- tetragonal Pt2Cd2TlIn (space group P-4m2): PBE formation energy per atom -0.25 eV atom⁻¹
- monoclinic BeB2CN4 (space group Cm): r²SCAN+rVV10, averaged at 300 K average effective mass of holes 1.07 m_0
- K2PdC2 (space group P-3m1): r²SCAN, of the electrons alone refractive index 2.223, refractive index anisotropy (Δn) 0.965
- monoclinic Pb2O(SeO4) (space group C2/m): HSE06 (remark: without LO-TO splitting) ω_max(Γ) 879 cm⁻¹